Calculated properties

The Sn<sub>Ga</sub> defect in a sheet of GaSF (substitution level 1/12) was studied in r2SCAN meta-GGA (remark: doubtful), where its ionization energy equals 6.64 eV.

The (100) facet of Sr<sub>2</sub>HfTe<sub>4</sub> in Pbam (8.2 Å thick film) was studied in LAK, where its ionization energy equals 4.75 eV.

The (100) facet of ordered Mg<sub>0.2</sub>Zn<sub>0.8</sub>S<sub>0.8</sub>Se<sub>0.2</sub> in Imm2 (5.8 Å thick film) was studied in HSE06 hybrid DFT, where its ionization energy equals 6.28 eV.

The Cd<sub>Zn</sub> defect in a sheet of ZnPS<sub>3</sub> (substitution level 1/6) was studied in TASK, where its ionization energy equals 6.64 eV.

The V<sub>Se</sub><sup>0</sup> defect (site 1 of 3) in a sheet of ordered Hf<sub>0.75</sub>Ti<sub>0.25</sub>S<sub>1.25</sub>Se<sub>0.75</sub> (36-atom supercell) was studied in HISS (remark: doubtful), where its ionization energy equals 6.51 eV.

The (010) surface of AgInTe2 in Pna21 (9.1 Å film) was studied in DFT-LDA, where its ionization energy equals 5.37 eV.

Within GGA-PBEsol, the (010) facet of B<sub>4</sub>PAs<sub>2</sub>Sb in Cm (3.4 Å thick film) is found to have an ionization energy of 5.30 eV.

Within r2SCAN meta-GGA, the (11-20) surface of BaCu2Se2 in P-3m1 (8.3 Å film) is found to have an ionization energy of 3.40 eV.

The (001) surface of MgSi2O5 in Cmcm (19.2 Å film) was studied in HSE06 hybrid DFT, where its ionization energy equals 8.44 eV.

The (110) facet of Al<sub>2</sub>CS in I-42d (5.3 Å thick film) was studied in GGA-PBEsol, where its ionization energy equals 5.16 eV.

Within DFT-LDA, the (010) facet of InAlBP<sub>3</sub> in Imm2 (3.7 Å thick film) is found to have an ionization energy of 4.87 eV.

A (001) film of MnAsSe (about 8 Å thick, orientation given in the ordered crystal's axes, with bismuth in place of the outermost arsenic) was studied in v2-sregTM (remark: doubtful), where its ionization energy equals 4.43 eV.

The (11-20) facet of Na<sub>3</sub>LaCl<sub>6</sub> in R-3 (3.5 Å thick film) was studied in HSE06 hybrid DFT, where its ionization energy equals 8.03 eV.

A sheet of ScBiSb<sub>2</sub>Se<sub>6</sub> in Cm (2-layer-thick film) was studied in HISS (remark: doubtful), where its ionization energy equals 5.30 eV.

Within GGA-PBEsol, the (010) facet of CsRbTlSb in Imm2 (12.4 Å thick film) is found to have an ionization energy of 1.98 eV.

The (100) facet of In<sub>2</sub>GaAsSb<sub>2</sub> in I-4m2 (8.8 Å thick film) was studied in HSE06 hybrid DFT, where its ionization energy equals 4.91 eV.

The (10-10) surface of MnHfF6 in R-3 (8.3 Å film) was studied in PBEsol+U, where its ionization energy equals 6.59 eV.

Within GAM, the (101) facet of Ag<sub>2</sub>HgI<sub>4</sub> in I-42m (5.7 Å thick film) is found to have an ionization energy of 5.93 eV.

Within HSE06 hybrid DFT, the (100) facet of ordered Cd<sub>0.6</sub>Hg<sub>0.4</sub>S<sub>0.6</sub>Se<sub>0.4</sub> in C2 (9.4 Å thick film) is found to have an ionization energy of 6.45 eV.

Within HSE06 hybrid DFT, the (111) facet of cubic Cs<sub>2</sub>HfBr<sub>6</sub> (18.7 Å thick film) is found to have an ionization energy of 7.05 eV.

The (010) facet of Nb<sub>2</sub>WRuO<sub>8</sub> in Cmmm (3.4 Å thick film) was studied in HSE06 hybrid DFT, where its ionization energy equals 6.95 eV.

Within HSE06 hybrid DFT, the (010) surface of monoclinic FeAsO4 in P21/c (12.2 Å film) (remark: not the ground state) is found to have an ionization energy of 8.50 eV.

The (110) facet of ordered Sr<sub>0.8</sub>Ca<sub>0.2</sub>Te in I4/mmm (9.8 Å thick film) was studied in N12, where its ionization energy equals 4.17 eV.

A (0001) film of Ba2NiF6 (about 9 Å thick (on the ordered crystal's own axes), with Pb for the outermost Ba) was studied in GGA-PBEsol, where its ionization energy equals 5.42 eV.

The V<sub>S</sub><sup>0</sup> defect (site 2 of 4) in a sheet of ordered Hf<sub>0.8</sub>Zr<sub>0.2</sub>S<sub>1.6</sub>Te<sub>0.4</sub> (30-atom supercell) was studied in DFT-LDA, where its ionization energy equals 5.17 eV.

Within r2SCAN meta-GGA, a (110) film of BaPdS<sub>2</sub> (thickness ≈ 11 Å, Ca substituted for the outermost Ba) is found to have an ionization energy of 4.32 eV.

Within r2SCAN+rVV10, the (010) facet of PbSnSTe in Cm (8.6 Å thick film) is found to have an ionization energy of 4.66 eV.

Within HSE06 hybrid DFT, the (010) facet of IrIn<sub>2</sub>BiO<sub>8</sub> in Cmmm (3.5 Å thick film) (remark: not the ground state) is found to have an ionization energy of 6.31 eV.

Within r2SCAN+D3(BJ)-ATM, a sheet of Ac2SiBr2 in P-3m1 (1 layer) is found to have an ionization energy of 4.75 eV.

Within r2SCAN+D3(BJ)-ATM, a sheet of ordered W<sub>0.25</sub>Mo<sub>0.75</sub>SeTe in Cm (2-layer-thick film) (remark: doubtful) is found to have an ionization energy of 5.66 eV.

Within HSE06 hybrid DFT, the (010) facet of HgN<sub>2</sub> in C2/m (8.7 Å thick film) is found to have an ionization energy of 4.97 eV.

The (010) facet of ScInZnSe<sub>3</sub> in P2<sub>1</sub>/m (7.7 Å thick film) was studied in HSE06 hybrid DFT, where its ionization energy equals 5.21 eV.